| crystal | space group | functional | result |
|---|---|---|---|
| monoclinic KUBr₆ | Cc, #9 | r2SCAN+rVV10 | Br 4p-band center vs. VBM (occupied states) -1.69 eV |
| Y2Ni3PdGe4 | P-4m2 | r²SCAN | electric field gradient (EFG) Vzz at yttrium nuclei 1.78 ×10²¹ V/m²; electric field gradient asymmetry η at the yttrium nucleus 0.01; electric field gradient (EFG) Vzz at palladium nuclei 0.92 ×10²¹ V/m²; electric field gradient asymmetry η at the palladium nucleus 0.00; Pd quadrupolar coupling constant CQ (absolute value) 14.7 MHz; highest Pd NQR frequency 4.42 MHz |